DFT results

compound  space group  system  method  remark  a_iso(⁹¹Zr) [MHz]
monoclinic ZrO2  No. 14  Zr-site Ga neighboring Zr-site Ge (Ga_Zr–Ge_Zr), charge 0, spin 1/2, about C1 symmetry, nucleus: Zr with 7 O at 2.04 to 2.37 Å, 4.83 Å from the atom with the most spin  r²SCAN on HSE06 geometries  a lower, rearranged state exists; the isotropic part is numerically unsure by about 3 MHz; the isotropic part lacks core polarization; in a test radical the isotropic part was over 25% off the all-electron value  -1.24